Simulation summary

A surface Ti atom (bonded to H and 5 N; level with the adsorbate-free surface's top heavy atom) beside the adsorbed product of the step H2O → OH* + H* (H2O dissociates at a bond to H) on bare TiN (100) substrate (coverage 0.86 per nm²) was studied in RPBE ΔSCF on r2SCAN+rVV10 geometries (remark: its lab check passed, but had no case like this; the product may have lower forms), where its Ti 2p3/2 relative binding energy (substrate line set to zero) equals 0.16 eV.
A surface Ti atom (bonded to 7 Si, and to N of the adsorbate; 0.1 Å below the adsorbate-free surface's top heavy atom) beside intact adsorbed NH on clean C54 TiSi2(001) surface (coverage 0.64 per nm²) was studied in RPBE ΔSCF on r2SCAN+rVV10 geometries (remark: its lab check passed, but had no case like this; the thin slab distorts; the surface is metastable, as it has a lower form), where its Ti 2p3/2 relative binding energy (substrate line set to zero) equals 0.36 eV.
Within PBEsol ΔSCF on r2SCAN+rVV10 geometries, a surface Ti atom (bonded to 5 O, and to Cl of the adsorbate; 0.6 Å below the adsorbate-free surface's top heavy atom) beside reacted SiHCl3 (split into Cl2HSi (on O and Ti) and Cl (on Ti)) on pristine (101) facet of anatase TiO2 (coverage 0.86 per nm²) (remark: its lab check passed, but had no case like this; other products may be lower; less sure for a transition metal in a compound) is found to have a Ti 2p3/2 relative binding energy (substrate line set to zero) of 0.16 eV.